DFT results

Calculations on a near-interface B–H complex (B on the Si site) in HfO2/Si(001) (0.0 Å into amorphous HfO2 from interface 1, the upper Si(001) face against HfO2) with HISS (remark: one site in one model; includes a wider rearrangement of the stack; the passivant doesn't stay bonded at the defect; not checked against measurements) yield a dissociation energy to release a free H atom with the Fermi level at the VBM of Si (positive if bound) of 3.70 eV and a binding energy relative to an isolated H atom with the Fermi level at Si midgap (positive = bound) of 3.00 eV. With r2SCAN+rVV10, we obtain for an F atom (bonded to Xe, and to Zr of the surface) of intact adsorbed XeF2 on bare monoclinic-phase ZrO2 (-111) substrate (surface coverage 0.75 nm⁻²) (remark: at best metastable, as a reacted form is lower) a length of the F–Xe bond of 2.09 Å, a F–Zr(surf) bond length of 2.29 Å and a height relative to the topmost heavy atom of the surface before adsorption of 1.2 Å. Calculations on the neutral complex [Ba(NO3)(OH)(H2O)7] in water (roughly tricapped trigonal prismatic, singlet, ligand bound by 1 O; ligand, in any protonation state: nitrate) with B3LYP-D4/C-PCM with 12 explicit outer waters yield a mean length of the bonds between Ba and ligand O of 2.802 Å, a mean Ba–O(water) bond distance of 2.864 Å, an average Ba–O(hydroxide) bond length of 3.386 Å, a number of hydrogen bonds donated to outer-sphere water molecules of 8 and a total number of HBs accepted from the outer solvating waters of 7. Calculations on one N2 molecule in a-CaMgSi2O6 with r2SCAN on r2SCAN+rVV10 geometries (remark: not checked against measurements; a learned potential made the glass) yield a median lowest-site insertion energy E_ins (5 cells, free-gas reference, negative = bound) of 0.79 eV. With r2SCAN+rVV10, we obtain for the band of the skeletal bend at CH bonded to two C and two Ru (mixed with the skeletal bend at CH bonded to two C and Ru; Ru-C stretch of CH bonded to two C and Ru; one mode per cell) at the reacting site after the step RuCp2 → Ru(C5H5)* + C5H5* on clean Ru(0001) (supercell cross-section 1.0 nm²) (remark: not checked against measurements; the product may have lower forms) an IR intensity per cell with the field normal to the surface of 0.0 km/mol. Calculations on Si on In's site at the P core of the Lomer edge dislocation in indium phosphide (InP) (#216) (Burgers vector 1/2⟨110⟩, line along ⟨110⟩, glide plane (001), core structure: 5/7 ring, one defect per 16.7 Å of line) with r²SCAN (remark: the crystal between the cell's cores is strongly sheared) yield a nearest-neighbor distance of Si at the dislocation core, charge state +1 of 2.24 Å, a q_Löwdin(Si) at the dislocation core, defect charge q = +1 of 0.51 e, a distance of the lowest-energy site from the dislocation core centre, charge state +1 of 4.7 Å and an excess Voronoi volume, in the undecorated dislocation core, of the lowest-energy site for defect charge +1 of -8.1 %. Calculations on Ga hopping between interstitial positions in rhombohedral lanthanum aluminate (path: the lowest for long-range travel along one line, charge +3) with r²SCAN (remark: rough, as the host's stress is far from linear; a rival form or path lies close; not checked against measurements) yield a lowest principal value of the elastic dipole difference, saddle point minus orientation-averaged ground state (positive = expansive) of -4.4 eV, an intermediate principal value of the saddle-point elastic dipole tensor relative to the orientation-averaged ground state (positive = expansive) of -3.4 eV and a largest principal value of the saddle-point elastic dipole tensor relative to the orientationally averaged ground-state dipole tensor (positive for lattice expansion) of 28.4 eV. With PBEsol ΔSCF on HSE06 geometries, we obtain for an O atom (bonded to 2 Al at 1.73 Å and 1 Zn at 1.94 Å; bonded to the added Zn; 3.7 Å into the amorphous Al2O3 from the interface) at Zn on Al's site (charge -1; 5.2 Å into the amorphous Al2O3 from the interface) in a stack of amorphous Al2O3 on amorphous InGaZn4O7 (remark: atoms' shifts narrowly missed their lab check; one small model of the interface) a ΔEB(O 1s) relative to the same atom in the defect-free system of -1.19 eV, an initial-state part of the defect-induced O 1s BE shift (same atom, with vs. without the defect) of -0.93 eV and a contribution of final-state screening to the oxygen 1s XPS shift compared with the same atom without the defect of -0.26 eV.